thermal ALD of CuAl on Al/Cu-terminated η2-CuAl(001) (axes b < c < a) from [Cu(Me-amd)]2, then Al(CH3)3, then H2, doses: 10 Pa for 2 s then 100 Pa for 10 s then 100 Pa for 10 s, with 5 s purges, Me-amd: N,N'-dimethylacetamidinate by a mean-field microkinetic model on rev-vdW-DF2 (worse than guessing on published processes) (remark: this model missed its lab check; growth from the precursor alone may be false; the precursor already loosens a ligand as it lands; the model has no sink for the precursor's carbon, so any that stays limits growth; saturation is unsure, as dense layers rebuild the surface; unlimited, CVD-like growth from an endless supply of gas, off the film's composition, with solid C favoured; the amount may depend on the film's assumed reach) => net Al GPC at 400 °C 45 atoms/nm², net Cu GPC at 400 °C 86 atoms/nm²
thermal ALD of CuAl2 on Al/Cu-terminated θ-CuAl2(101) from Cu(hfac)(cod), then Al(CH3)3, then H2, doses: 10 Pa for 2 s then 100 Pa for 10 s then 100 Pa for 10 s, with 5 s purges, cod: 1,5-cyclooctadiene, hfac: hexafluoroacetylacetonate by a mean-field microkinetic model on r2SCAN+rVV10//rev-vdW-DF2 (worse than guessing on published processes) (remark: this model missed its lab check; the precursor already loosens a ligand as it lands; the model has no sink for the precursor's carbon, so any that stays limits growth; saturation is unsure, as dense layers rebuild the surface; no growth of CuAl2, with solid Al2O3 favoured; that may be false, as this functional puts deposition too far uphill; the co-reactant alone keeps depositing its own metal) => net Al GPC at 300 °C 0.73 atoms/nm², net Cu GPC at 300 °C 0.090 atoms/nm²